Calculations on Cu₂Au₈Ge in Immm with r2SCAN yield an interband ε2 (3 eV) of 9.8 and an interband ε2 (5 eV) of 5.6.
With r2SCAN, we obtain for Y₂CoIrB₂N₂ in P4̄m2 an interband ε2 (0.5 eV) of 12, an interband ε2 (0.75 eV) of 19, an interband ε2 (1 eV) of 29, an interband ε2 (1.25 eV) of 28, an interband ε2 (1.5 eV) of 15 and an interband ε2 (2 eV) of 10.
With r2SCAN+rVV10, we obtain for As2Se3 in P-31c an interband ε2 (3 eV) of 25 and an interband ε2 (5 eV) of 6.9.
Calculations on Y₃Ru₂Ge₄ in C2/m with r2SCAN yield an interband ε2 (0.5 eV) of 37, an interband ε2 (0.75 eV) of 42, an interband ε2 (1 eV) of 33, an interband ε2 (1.25 eV) of 26, an interband ε2 (1.5 eV) of 19 and an interband ε2 (2 eV) of 16.
With r2SCAN, we obtain for La₂NiIr₃Sb₄ in P4̄m2 an interband ε2 (0.5 eV) of 65, an interband ε2 (0.75 eV) of 32, an interband ε2 (1 eV) of 22, an interband ε2 (1.25 eV) of 20, an interband ε2 (1.5 eV) of 15 and an interband ε2 (2 eV) of 12.
Calculations on Sc₃IrCu in Cmcm with r2SCAN yield an interband ε2 (0.5 eV) of 54, an interband ε2 (0.75 eV) of 55, an interband ε2 (1 eV) of 37, an interband ε2 (1.25 eV) of 24, an interband ε2 (1.5 eV) of 16 and an interband ε2 (2 eV) of 10.
Calculations on Mg6PdIn5 in Cmmm with r2SCAN yield an interband ε2 (0.5 eV) of 111, an interband ε2 (0.75 eV) of 46, an interband ε2 (1 eV) of 30, an interband ε2 (1.25 eV) of 26, an interband ε2 (1.5 eV) of 28 and an interband ε2 (2 eV) of 22.
Calculations on Ca2Cu in Pnma with r2SCAN yield an interband ε2 (3 eV) of 3.7 and an interband ε2 (5 eV) of 2.9.
With r2SCAN, we obtain for CaAcZnGa in F4̄3m an interband ε2 (3 eV) of 7.1 and an interband ε2 (5 eV) of 4.7.
With r2SCAN, we obtain for Ru₂PdGa₃ in Cmmm an interband ε2 (0.5 eV) of 13, an interband ε2 (0.75 eV) of 17, an interband ε2 (1 eV) of 17, an interband ε2 (1.25 eV) of 18, an interband ε2 (1.5 eV) of 20 and an interband ε2 (2 eV) of 20.
With r2SCAN, we obtain for Mn₆AlGe in P4/mmm an interband ε2 (3 eV) of 15 and an interband ε2 (5 eV) of 8.5.
Calculations on La₂Pt₄BiSb₃ in P4̄m2 with r2SCAN yield an interband ε2 (0.5 eV) of 70, an interband ε2 (0.75 eV) of 48, an interband ε2 (1 eV) of 26, an interband ε2 (1.25 eV) of 18, an interband ε2 (1.5 eV) of 19 and an interband ε2 (2 eV) of 17.
With r2SCAN, we obtain for Ca2NiPd3Sb4 in P-4m2 an interband ε2 (3 eV) of 8.1 and an interband ε2 (5 eV) of 8.1.
Calculations on SrPd₂Ag₁₀ in Fmmm with r2SCAN yield an interband ε2 (3 eV) of 5.5 and an interband ε2 (5 eV) of 3.7.
Calculations on La3Mg3PtAu2 in P-62m with r2SCAN yield an interband ε2 (0.5 eV) of 79, an interband ε2 (0.75 eV) of 48, an interband ε2 (1 eV) of 27, an interband ε2 (1.25 eV) of 19, an interband ε2 (1.5 eV) of 21 and an interband ε2 (2 eV) of 14.
With r2SCAN, we obtain for NdGeSi in Imma an interband ε2 (3 eV) of 14 and an interband ε2 (5 eV) of 11.